First-principles data

Compound  Space group  Functional  Total magnetic moment per atom [μB per atom]
Se3TeV2  P3m1  PBE+D3(BJ)  0.23
Hf2N5Ru3  I4/mmm  LDA  0.07